DFT results

Within r²SCAN, wallisite As₂CuPbS₅Tl is found to have a nearest neighbours (As–S) of 2.23 Å, a nearest neighbours (Cu–S) of 2.23 Å, a nearest neighbours (Pb–S) of 2.80 Å and a nearest neighbours (Tl–S) of 3.03 Å.